We ran PBE0-D3(BJ)//ωB97X-D3(BJ) on gaseous TeCl(NiPr2) (name: chloro(diisopropylamido)tellurium) (remark: not checked against measurements; the ion is at best metastable) and found that its first adiabatic ionization energy is 7.43 eV.
We ran ωB97M-V//ωB97X-D3(BJ) on gaseous Sb(NCO)2 (name: bis(isocyanato)antimony) (remark: not checked against measurements) and found that its first adiabatic ionization energy is 7.99 eV.
When gaseous Se(NEt2)(OH) (name: (diethylamido)(hydroxo)selenium) is calculated with B2GP-PLYP-D3(BJ)//ωB97X-D3(BJ) (remark: not checked against measurements; the ion is at best metastable), the first adiabatic ionization energy is 7.53 eV.
We ran B2GP-PLYP-D3(BJ)//ωB97X-D3(BJ) on gaseous SeH(NEt2) (name: (diethylamido)hydridoselenium) (remark: not checked against measurements; the ion is at best metastable) and found that its first adiabatic ionization energy is 7.43 eV.
We ran ωB97M-V//ωB97X-D3(BJ) on gaseous Sc(SMe)2 (name: bis(methanethiolato)scandium) (remark: not checked against measurements) and found that its first adiabatic ionization energy is 6.06 eV.
We ran ωB97M-V//ωB97X-D3(BJ) on gaseous Cr(CO)3(PH3) (name: tricarbonyl(phosphine)chromium) (remark: not checked against measurements; a ground state's spin is unsure) and found that its first adiabatic ionization energy is 5.64 eV.
When gaseous dmap (name: 1-dimethylamino-2-propoxyl radical) is calculated with r²SCAN-D4//ωB97X-D3(BJ) (remark: not checked against measurements), the adiabatic ionisation energy to the rearranged cation is 4.63 eV.
When gaseous Sc(tBu)2 (name: bis(tert-butyl)scandium) is calculated with ωB97M-V//ωB97X-D3(BJ) (remark: not checked against measurements), the adiabatic ionisation energy to the rearranged cation is 4.79 eV.
When gaseous VEt3 (name: triethylvanadium) is calculated with ωB97M-V//ωB97X-D3(BJ) (remark: not checked against measurements), the adiabatic ionisation energy to the rearranged cation is 6.35 eV.
We ran ωB97M-V//ωB97X-D3(BJ) on gaseous Mn(CO)2(PH3) (name: dicarbonyl(phosphine)manganese) (remark: not checked against measurements) and found that its first adiabatic ionization energy is 5.55 eV.
When gaseous GaH(NMe2)2 (name: bis(dimethylamido)hydridogallium) is calculated with CCSD(T)//ωB97X-D3(BJ) (remark: not checked against measurements), the first adiabatic ionization energy is 7.54 eV.